At the LAK on r2SCAN geometries level, an O atom (bonded to 2 In and 1 Zn; 3.31 Å from the defect) at an O vacancy holding one H (charge +1; as H on metal; the missing O was bonded to 3 In; nearest metals In at 2.1 Å, In at 2.2 Å, In at 2.9 Å, In at 3.5 Å and Zn at 3.6 Å) in In-Zn-O in the amorphous phase (In:Zn at. ratio 1:5) (remark: such values missed their lab check; a learned potential made the glass) shows a ¹⁷O C_Q of 4.77 MHz.
At the transition-state theory on ωB97M-V//r2SCAN+rVV10 level, the reaction O-H* + TiI4 → O-TiI3* + HI on amorphous SiO2 surface with an OH density of 4.1 nm⁻² (lateral cell area 1.45 nm², under 10 Pa of gas) (remark: r2SCAN+rVV10 missed its lab check on sticking probabilities; a lower path may exist; one patch of a glass that a learned potential made; the slab has a lower form) shows a lg(r_net / s⁻¹) per site, competing pathways excluded, T = 150 °C of 1.7, a lg(r_net / s⁻¹) per site, competing pathways excluded, T = 250 °C of 0.9, a lg(r_net / s⁻¹) per site, competing pathways excluded, T = 350 °C of 0.4 and a lg(r_net / s⁻¹) per site, competing pathways excluded, T = 450 °C of 0.1.
According to PBE0-D3(BJ), the gas-phase reaction TiCl3(NH2) → TiCl3 + NH2 (remark: not checked against measurements) has an enthalpy of bond dissociation at 298 K of 320.0 kJ mol⁻¹ and a molar reaction entropy Δ_rS_m at 298 K and 1 bar of 144 J/(mol K).
At the DFT-r2SCAN level, an In atom (bonded to 5 O; 2.25 Å from the defect) at an O vacancy holding one H (charge +1; as H on metal; the missing O was bonded to 3 In; nearest metals In at 2.0 Å, In at 2.2 Å, In at 2.2 Å, Ga at 3.0 Å and Zn at 3.1 Å) in In-Ga-Zn oxide (amorphous, 4:2:3 metal atomic ratio) (remark: not checked against measurements; a learned potential made the glass; without the cell's charged background, about 0.2 eV higher per unit of positive charge; with the core hole its sign may differ) shows an In 1s XPS binding energy shift (initial-state approximation) referenced to the mean of all In sites in the defect-free film of 0.64 eV and an initial-state In 1s core-level binding energy shift relative to the same atom in the defect-free structure of 0.64 eV.
According to LAK on r2SCAN geometries, a Zn atom (neighbours O at 1.90, 1.97 and 2.02 Å; nearest metal Zn at 2.73 Å; 1.57 Å from the defect) with the most spin in its sphere at an O vacancy (charge +1; the missing O was bonded to 1 In and 3 Zn; nearest metals Zn at 1.6 Å, Zn at 1.9 Å, In at 2.5 Å, Zn at 3.2 Å and Zn at 3.5 Å) in In-Ga-Zn oxide (amorphous, 2:1:2 metal atomic ratio) (remark: not checked against measurements; a learned potential made the glass; the isotropic part lacks core polarization; this form is never the stable one in HSE06) has a zinc-67 isotropic hyperfine constant of 321 MHz, a zinc-67 principal hyperfine parameter A of smallest magnitude of 308 MHz, an intermediate-magnitude ⁶⁷Zn A-tensor principal component of 311 MHz and a largest-magnitude ⁶⁷Zn A-tensor principal component of 345 MHz.
At the LC-ωPBE + transition-state theory with a kT/h prefactor level, a Ge dangling bond backed by two Si and one Ge near the interface of SiO2 on relaxed Si0.5Ge0.5(001) (0.5 Å into the Si0.5Ge0.5 from interface 2, total charge 0, reaction: Ge• + H2 → Ge-H + H) (remark: one path at one site in one model; the released atom ends up bonded, not free; the reactants have a lower arrangement; the same calculation in HSE06 missed its lab check) shows a log10 of the ZPE-corrected forward rate constant in s⁻¹ at 125 °C of 6.7 and a log10 of the ZPE-corrected forward rate constant in s⁻¹ at 400 °C of 9.5.
At the DFT-HSE06 level, a S–C defect pair (S_Si–C_i) in silicon (charge +1, spin 1/2, about Cs symmetry, nucleus: S with 1 C at 1.74 Å and 2 Si at 2.26 Å, part of the defect, 1.74 Å from the atom with the most spin) (remark: the isotropic part lacks core polarization) shows a ³³S Fermi contact hyperfine coupling of -8.02 MHz and a uniaxial hyperfine constant (A∥ − a)/2 of sulfur-33 of -1.08 MHz.
At the DFT-r2SCAN level, an O vacancy (charge +1; the missing O was bonded to 2 In, 1 Ga and 1 Zn; nearest metals In at 1.8 Å, In at 2.1 Å, Ga at 2.1 Å, Zn at 2.7 Å and In at 3.1 Å) in amorphous InGaZnO4 (remark: not checked against measurements; a learned potential made the glass) shows an rms width of the whole ESR spectrum from In, Ga and H hyperfine coupling of 283.4 mT, an rms EPR linewidth ΔB_rms (whole pattern, In, Ga and H hyperfine structure, top-contributing nucleus left out) of 128.7 mT and a spin participation ratio (as a fraction of a cell of about 170 atoms) of 0.061.
According to transition-state theory on rev-vdW-DF2//r2SCAN+rVV10, the reaction C6H13S* → C6H13* + S* at a full inhibitor layer of hexanethiol (bound by HexSH → C6H13S* + ½ H2; 5.7 per nm²) on bare Ru(0001) (1.57 nm² cell) (remark: r2SCAN+rVV10 missed its lab check on layers' densities and losses) has an Arrhenius activation energy of the forward reaction at 250 °C of 0.64 eV, a base-10 logarithm of the forward rate constant in s⁻¹ at 250 °C of 7.0 and a log10 of the one-way (forward) rate per site in s⁻¹ at 250 °C, with no reverse reaction of 7.0.
At the rev-vdW-DF2 level, the (100) surface of PdAl (P2_13, #198) (outer planes as cut: AlPd/AlPd/Al/Pd at depths of 0.0/1.5/2.4/2.5 Å) (remark: not checked against measurements) shows a vacuum work function of 4.69 eV.
According to DFT (LDA), a 5-layer stack of BN in Ab Bc Ca Ac Cb stacking (sites labeled bottom to top, uppercase for anions and lowercase for cations) (remark: not checked against measurements) has a cell parameter a (kept at the isolated-layer value) of 2.489 Å, an electrostatic potential step Δφ across the slab (vacuum above minus below) of 449.7 mV and an out-of-plane dipole moment per unit area P_2D (positive upward) of 3.982 pC/m.
At the transition-state theory on r2SCAN+rVV10 (no better than guessing on published processes) level, the initial uptake of HfCl4 after the inhibitor acetic acid (100 Pa; a layer with a one-molecule gap in each cell wherever it stays) on pristine Cu(111) against AlN(0001) whose top-layer Al atoms carry NH2 (75%) or NH3 (25%) (precursor partial pressure 10 Pa) (remark: this method missed its lab check on sticking probabilities; first steps on ideal surfaces, not a film's selectivity; this approach missed its lab check on selectivity; uptake on Cu(111) is rough) shows a log10[uptake rate on Cu(111) / uptake rate on AlN] at 150 °C of 0.0, a log10[uptake rate on Cu(111) / uptake rate on AlN] at 250 °C of 0.0 and a log10[uptake rate on Cu(111) / uptake rate on AlN] at 350 °C of 0.2.